Calculated properties

When the (10-10) Au2 Ni1 Sc3 surface (P-3m1) (film 12.1 angstroms in thickness) is calculated with HSE06, the N(E) within ~0.2 eV of E_F is 0.556 states/eV per atom.

We ran v2-sregTM on the (11-20) surface of YbPt2B (P6222) (8.9 Å film) and found that its N(E) within ~0.2 eV of E_F is 0.346 states/eV per atom.

When Ti4CoCu3 (I4mm) is calculated with optPBE-vdW, the N(E) within ~0.2 eV of E_F is 0.803 states/eV per atom.

When the (100) Ba1 In1 P1 surface (Pnma) (film 7.6 angstroms in thickness) is calculated with r2SCAN (remark: doubtful), the N(E) within ~0.2 eV of E_F is 0.306 states/eV per atom.

When the (001) surface of TiNb2 (I4/mmm) (9.6 Å film) is calculated with r2SCAN, the N(E) within ~0.2 eV of E_F is 1.047 states/eV per atom.

We ran PBEsol on the (11-20) Al1 F6 K2 surface (P-3m1) (film 11.2 angstroms in thickness) (remark: doubtful: a missing or small moment may come from starting with too little spin, or none) and found that its N(E) within ~0.2 eV of E_F is 1.388 states/eV per atom.

When Ta2WMo (P4/mmm) is calculated with WC, the N(E) within ~0.2 eV of E_F is 0.704 states/eV per atom and the average electron speed at the Fermi level is 6.505 10⁵ m/s.

We ran LDA on the (100) Ga1 Ir1 Sc1 surface (Pnma) (film 6.3 angstroms in thickness) and found that its N(E) within ~0.2 eV of E_F is 0.633 states/eV per atom.

When the (010) V9 W1 surface (P2_1/m) (film 6.3 angstroms in thickness) is calculated with PBEsol, the N(E) within ~0.2 eV of E_F is 1.472 states/eV per atom.

We ran HSE12 on Mo1 Rh4 (I4/m) and found that its N(E) within ~0.2 eV of E_F is 0.746 states/eV per atom.

We ran HSEsol on the (10-11) C1 Cr2 Pd2 surface (R-3m) (film 9.6 angstroms in thickness) and found that its N(E) within ~0.2 eV of E_F is 0.368 states/eV per atom, its spin polarization P close to the Fermi level is 37.38 % and its maximum local spin moment is 2.965 μB.

When the (110) surface of Ag9Cu (P4/m) (18.0 Å film) is calculated with SCAN+rVV10 (remark: doubtful), the N(E) within ~0.2 eV of E_F is 0.270 states/eV per atom.